Relaxed structures from a DFT study of the aqueous cleavage of the Si-O bond of Si(OH)3-OAs(OH)2 (a cluster model of arsenic-doped oxide) by two HF; 3 further explicit waters, its parts already together

They can include metastable forms and fragments. Learned potentials proposed many of the starting structures.

The reactants' complex (1 As, 2 F, 13 H, 9 O and 1 Si atoms, singlet), relaxed in B3LYP-D4 in a continuum of water:
26
pbc="F F F"
O 2.601 -1.391 -1.281
As 0.911 -1.532 -1.824
O 0.649 0.275 -2.078
O 0.182 -1.624 -0.161
Si -1.162 -1.349 0.711
O -1.869 0.08 0.329
O -2.31 -2.492 0.461
O -0.763 -1.321 2.29
F 2.926 0.111 0.938
F 1.773 -0.61 2.824
O -0.574 2.33 1.179
O -2.065 0.679 -2.314
O 1.503 1.806 -0.219
H 2.713 -0.851 -0.457
H -0.302 0.454 -2.286
H -2.026 0.293 -0.625
H -2.083 -3.42 0.624
H 0.154 -1.049 2.523
H -2.396 1.563 -2.543
H 2.294 -0.298 1.983
H -1.126 1.536 0.97
H -0.421 2.297 2.137
H 2.113 1.177 0.305
H -2.559 0.064 -2.881
H 0.701 2.043 0.383
H 1.136 1.226 -0.988

The products' complex (1 As, 2 F, 13 H, 9 O and 1 Si atoms, singlet), relaxed in B3LYP-D4 in a continuum of water:
26
pbc="F F F"
O -0.058 -1.967 0.022
As 0.252 -2.229 1.814
O -1.471 -2.697 2.125
O 0.039 -0.534 2.394
Si 1.118 2.129 0.251
O -0.352 2.689 0.627
O 1.113 1.409 -1.214
O 1.814 1.2 1.383
F 2.045 3.438 0.122
F -1.98 0.868 1.454
O -1.314 1.101 -2.446
O 2.174 -1.052 -1.334
O -2.084 -0.483 -0.554
H 0.771 -1.695 -0.446
H -1.543 -3.665 2.18
H -1.036 2.033 0.951
H 1.566 0.529 -1.305
H 1.235 0.513 1.815
H -0.798 -0.085 2.085
H -1.213 0.674 -3.311
H -1.29 -1.104 -0.386
H -0.397 1.269 -2.121
H 3.018 -1.152 -0.862
H 2.326 -1.43 -2.215
H -2.11 0.128 0.307
H -1.826 0.116 -1.34

An intermediate (1 As, 2 F, 13 H, 9 O and 1 Si atoms, singlet), relaxed in B3LYP-D4 in a continuum of water:
26
pbc="F F F"
O -0.715 -2.118 0.932
As -0.674 -2.266 -0.914
O -2.294 -1.492 -1.261
O 0.119 -0.689 -1.116
Si 1.74 -0.314 -0.936
O 2.792 -0.312 -2.234
O 1.312 1.38 -1.281
O 2.312 0.133 0.586
F 2.12 -1.982 -0.595
F -0.754 2.487 -1.04
O -2.709 0.943 -0.053
O -1.474 0.117 1.989
O 0.666 1.501 2.226
H -0.996 -2.956 1.337
H -2.973 -2.176 -1.392
H 3.275 -1.144 -2.34
H 2.042 2.015 -1.252
H 2.68 -0.605 1.095
H 0.19 1.964 -1.134
H -2.04 1.533 -0.475
H -2.659 0.099 -0.563
H -2.022 0.517 1.193
H -0.628 0.696 2.097
H -1.169 -0.789 1.643
H 1.31 1.059 1.612
H 0.546 2.397 1.874

An intermediate (1 As, 2 F, 13 H, 9 O and 1 Si atoms, singlet), relaxed in B3LYP-D4 in a continuum of water:
26
pbc="F F F"
O -0.689 -2.221 0.158
As -0.224 -1.286 1.819
O -1.898 -1.321 2.434
O -0.236 0.336 1.081
Si 1.192 1.396 0.801
O 2.146 0.02 0.589
O 0.376 2.03 -0.524
O 0.99 2.044 2.328
F 2.554 2.418 0.499
F -2.475 1.187 0.651
O -0.355 0.202 -2.504
O 1.376 -1.754 -1.328
O -2.433 -0.961 -1.202
H 0.119 -2.181 -0.462
H -2.537 -0.808 1.905
H 3.092 0.212 0.503
H 0.854 2.753 -0.958
H 1.637 2.733 2.539
H -1.526 0.882 0.819
H 0.292 -0.51 -2.323
H -1.458 -1.741 -0.362
H -0.128 0.89 -1.836
H 2.038 -2.422 -1.56
H 1.799 -1.143 -0.673
H -2.745 -0.248 -0.612
H -1.761 -0.506 -1.781

An intermediate (1 As, 2 F, 13 H, 9 O and 1 Si atoms, singlet), relaxed in B3LYP-D4 in a continuum of water:
26
pbc="F F F"
O -0.476 -2.384 0.494
As -0.28 -1.351 1.952
O -2.041 -1.468 2.276
O -0.359 0.324 1.029
Si 1.013 1.546 0.807
O 2.044 0.238 0.989
O 0.433 2.36 2.137
O 0.37 1.868 -0.707
F 2.307 2.638 0.582
F -2.666 0.686 -0.121
O 0.103 -0.179 -2.519
O 1.739 -1.82 -0.925
O -2.066 -1.219 -1.364
H 0.368 -2.337 -0.043
H -2.234 -1.126 3.166
H 2.982 0.472 1.047
H 0.94 3.156 2.358
H 0.801 2.606 -1.162
H -1.257 0.542 0.642
H 0.199 0.617 -1.939
H -1.584 -1.758 -0.68
H 0.185 0.136 -3.432
H 1.972 -1.124 -0.272
H 1.272 -1.322 -1.631
H -2.436 -0.222 -0.739
H -1.329 -0.878 -1.945
